{"compound": "Si–N bond cleavage by HF together with H3O⁺ in the silicon nitride cluster model SiF3-NHSi(OH)3 in aqueous solution", "system": "explicit solvation by 3 extra waters, 1 molar etchant in preassociated form, associative channel", "method": "r2SCAN-D4/SMD//B3LYP-D4", "remark": "this method missed its lab check; ωB97M-V's Si-N barriers are far below those from measured etch rates", "Gibbs energy of activation at 25 °C taken as the largest increase from the reactants or any preceding minimum [kJ mol⁻¹]": 33.7, "log10 k (Eyring, per bond, k in s⁻¹, 25 °C, 1 M preassociated etchant)": 6.9}
{"compound": "the reaction MoOCl4(g) + 4 Zn(C2H5)2(g) → Mo(s) + 4 Zn(C2H5)Cl(g) + 7/2 C2H4(g) + CO(g) + 3 H2(g)", "method": "ωB97M(2) with measured sublimation enthalpies", "remark": "the same calculation in ωB97M-V missed its lab check", "heat of reaction at 298 K (ΔH) [eV]": -0.22}
{"compound": "HCOOH adsorbed on an amorphous SiO2 surface with 2.1 –OTMS and 2.1 OH per nm²", "system": "coverage 0.69 per nm², reacted: C2H5O2 (with CH3 from the surface, on Si)", "method": "HSE06-D3//r2SCAN+rVV10", "remark": "not checked against measurements; one small patch, and a learned potential made the glass; the surface is metastable, as it has a lower form; other products may be lower", "reactive adsorption energy from the gas (negative if exothermic) [eV]": -1.28}
{"compound": "gas-phase reaction AlH2(CH3O) → AlH3 + HCHO", "method": "r2SCAN-D4//PBE0-D3(BJ)", "remark": "the same calculation in ωB97M-V missed its lab check", "ΔrH(298 K) [kJ mol⁻¹]": 231.8}
{"compound": "cubic IrAl", "space_group": "Pm-3m, no. 221", "system": "isolated [110] wire in vacuum, 1.21 nm in diameter,, 36 atoms/cell, cell formula Al18Ir18, 300 K, I ∥ wire axis", "method": "PBEsol + non-self-consistent spin-orbit coupling on rescaled r2SCAN geometries", "remark": "not checked against measurements; functionals differ widely on its moments", "Sharvin conductance at a Fermi-level offset of -0.2 eV [G₀]": 7.92, "Sharvin conductance at a Fermi-level offset of -0.1 eV [G₀]": 7.48, "Sharvin conductance at a Fermi-level offset of +0.1 eV [G₀]": 6.49, "Sharvin conductance at a Fermi-level offset of +0.2 eV [G₀]": 5.97}
{"compound": "aqueous [In(HO2)2(H2O)4]⁺", "system": "octahedral, singlet, ligand bound by 2 O, protonated at O ×2; ligand, in any protonation state: peroxide", "method": "ωB97M-V/SMD//B3LYP-D4 with 12 explicit outer waters", "remark": "a structure keeps a stray imaginary mode", "total IAO charge on the outer water molecules [e]": 0.42}
{"compound": "orthorhombic NiSi", "space_group": "Pnma, no. 62", "system": "B_i migration, along [100], the fastest diffusion direction", "method": "PBEsol + harmonic transition-state theory on rescaled r2SCAN geometries and vibrations", "remark": "not checked against measurements; a lower path may have been missed; most of the impurity would be trapped at vacancies, so a measured diffusivity would be lower", "log10 of the diffusion coefficient in m²/s at 100 °C": -20.0, "log10 of the diffusion coefficient in m²/s at 400 °C": -13.8, "log10 of the diffusion coefficient in m²/s at 800 °C": -10.9, "diffusion Ea (local Arrhenius slope, 400 °C) [eV]": 1.03, "common logarithm of the diffusion frequency factor D₀ in m²/s at 400 °C": -6.1}
{"compound": "the gas-phase reaction Fe(Me-amd)2 → Fe(Me-amd) + Me-amd", "system": "Me-amd: N,N'-dimethylacetamidinato", "method": "ωB97M(2)//PBE0-D3(BJ)", "remark": "not checked against measurements; a ground state's spin is unsure", "DH_298 (bond dissociation enthalpy) [kJ mol⁻¹]": 405.9}